{"formula": "amorphous InGaZnO4 (cooled at 270 K/ps)", "case": "O atom (bonded to 1 In, 1 Ga and 1 Zn at 1.79 to 2.13 Å), defect-free, quenched sample 3", "xc": "HSE06 on r²SCAN geometries", "remark": "such values missed their lab check; a learned potential made the glass", "quadrupole coupling C_Q of ¹⁷O [MHz]": 5.21}